{"compound": "ScGaN2", "space_group": "P3m1, no. 156", "system": "+2% biaxial strain in the (0001) plane", "method": "DFT-PBEsol", "average electron effective mass [mₑ]": 0.19}
{"compound": "Cd2ZnSe3", "space_group": "I-4m2", "method": "PET-OMAD-S (machine-learned potential)", "shear modulus (VRH average) [GPa]": 18.72, "Hill-averaged Young's modulus [GPa]": 50.40, "elastic constant C11 [GPa]": 84.07, "elastic constant C12 [GPa]": 30.89, "elastic constant C13 [GPa]": 47.57, "elastic constant C33 [GPa]": 71.38}
{"compound": "halite (NaCl)", "system": "-0.75% biaxial strain in the (001) plane", "method": "SevenNet-0+D3(BJ) (machine-learned potential)", "frequency of the lowest Γ-point optical mode (negative values denote imaginary frequencies) [cm^-1]": 163.9}
{"compound": "rutile SnO2", "space_group": "P42/mnm", "system": "+0.75% biaxial strain in the (001) plane", "method": "AM05", "energy relative to the unstrained structure [meV/atom]": 1.137, "mean in-plane stress σ_∥ (positive = tensile) [GPa]": 1.880}
{"compound": "zinc-blende GaSb", "space_group": "F-43m", "system": "at 8 GPa", "method": "r²SCAN+D4", "atomic volume [A^3/atom]": 25.5}
{"compound": "LiF", "space_group": "Fm-3m, no. 225", "method": "DFT-PBEsol", "bulk modulus [GPa]": 73, "experiment": "bulk modulus 67.1 GPa"}
{"compound": "TaVN", "space_group": "P4/nmm, no. 129", "method": "DFT-r2SCAN", "atomic volume [A^3/atom]": 11.5}
{"compound": "zinc-blende CdTe", "system": "+1% biaxial strain in the (001) plane", "method": "DFT-PBE", "energy relative to the unstrained structure [meV/atom]": 0.858, "mean in-plane stress σ_∥ (positive = tensile) [GPa]": 0.372}